Simulation summary

| formula | theory | remark | reaction energy (each species adsorbed separately) [eV] |
|---|---|---|---|
| surface reaction HCO* → CO* + H* on the Si-terminated IrSi(011) surface (axes b < a < c) | r²SCAN+rVV10//rev-vdW-DF2 | not checked against measurements | -0.10 |